Calculated properties

[GGA-PBEsol] orthorhombic Mg2 O5 W1 in #63: electron effective mass = 1.29 m_e